DFT results

| Compound | Space group | System | Theory | Density of electronic states g(E) within roughly 0.4 eV on either side of the Fermi level [states/eV per atom] |
|---|---|---|---|---|
| Ta4CuTe4Se4 | I-4m2, tetragonal | neutral boron at an interstitial site (B_i), 26-site supercell | DFT (r2SCAN) | 0.356 |
| Ti4O5 | I4/m, tetragonal | carbon at the oxygen position (C_O) (5-fold site), 1/20 substitution | r2SCAN+D3(BJ) | 0.403 |